Simulation summary

1. clean Mo(110), Se atom (bonded to 4 Mo of the surface) of reacted H2Se (split into Se (on Mo) and 2 × H (on Mo)), areal coverage of 0.89 per square nanometer: r2SCAN ΔSCF on r2SCAN+rVV10 geometries (remark: its lab check passed, but had no case like this; its calibration, in a metal, may not carry over; other products may be lower) binding energy of the Se 3d5/2 photoemission line (zero at the Fermi level, calibrated using one measured line) 54.11 eV
2. bare, unpassivated (110) NiAl, Se atom (bonded to 2 Ni and 2 Al of the surface) of reacted H2Se (split into Se (on Al and Ni) and 2 × H (on Ni)), areal coverage of 1.08 per square nanometer: RPBE ΔSCF on r2SCAN+rVV10 geometries (remark: its lab check passed, but had no case like this; its calibration, in a metal, may not carry over; other products may be lower) binding energy of the Se 3d5/2 photoemission line (zero at the Fermi level, calibrated using one measured line) 53.94 eV
3. gaseous diethylselenium (SeEt2), Se atom (bonded to 2 C), free molecule: r2SCAN ΔSCF on r2SCAN+rVV10 geometries (remark: its lab check passed, but lacked some of these elements; its calibration, in a metal, may not carry over) binding energy Eb of the selenium 3d5/2 level with respect to the vacuum level on a scale anchored to one measured peak 60.76 eV
4. p(2×2) asymmetric-dimer reconstruction of clean Si(100), Se atom (in HSe; bonded to H, and to Si of the surface) of reacted H2Se (split into HSe (on Si) and H (on Si)), areal coverage of 0.85 per square nanometer: r2SCAN ΔSCF on r2SCAN+rVV10 geometries (remark: its lab check passed, but had no case like this; its calibration, in a metal, may not carry over; other products may be lower) EB(Se 3d5/2) (adsorbate-free surface E_vac = 0, calibrated to one experimental line) 59.56 eV
5. clean Ru(0001), Se atom (bonded to 2 H, and to Ru of the surface) of intact adsorbed H2Se, areal coverage of 0.99 per square nanometer: PBEsol ΔSCF on r2SCAN+rVV10 geometries (remark: its lab check passed, but had no case like this; its calibration, in a metal, may not carry over; at best metastable, as a reacted form is lower) binding energy of the Se 3d5/2 photoemission line (zero at the Fermi level, calibrated using one measured line) 55.74 eV
6. low-cristobalite SiO₂ (101) facet terminated by single silanols at 4.9/nm², Se atom (in Cl2HHfSe; bonded to H and Hf; accepting an H bond from O) of the adsorbed product of the step O-HfCl3* + H2Se → O-HfCl2(SeH)* + HCl (earlier: HfCl4 binds at O-H and loses Cl as HCl), areal coverage of 0.61 per square nanometer: PBEsol ΔSCF on r2SCAN+rVV10 geometries (remark: its lab check passed, but had no case like this; its calibration, in a metal, may not carry over; the product may have lower forms) EB(Se 3d5/2) (adsorbate-free surface E_vac = 0, calibrated to one experimental line) 60.14 eV
7. clean (010)-oriented NiSi surface (Pnma convention, b shorter than a and c), Se atom (bonded to 2 H, and to Ni of the surface) of intact adsorbed H2Se, areal coverage of 0.89 per square nanometer: PBEsol ΔSCF on r2SCAN+rVV10 geometries (remark: its lab check passed, but had no case like this; the thin slab distorts; the surface is metastable, as it has a lower form; its calibration, in a metal, may not carry over; at best metastable, as a reacted form is lower) binding energy of the Se 3d5/2 photoemission line (zero at the Fermi level, calibrated using one measured line) 55.70 eV
8. gaseous bis(trimethylsilyl)selenium (Se(SiMe3)2), Se atom (bonded to 2 Si), free molecule: PBEsol ΔSCF on r2SCAN+rVV10 geometries (remark: its lab check passed, but lacked some of these elements; its calibration, in a metal, may not carry over) binding energy Eb of the selenium 3d5/2 level with respect to the vacuum level on a scale anchored to one measured peak 59.69 eV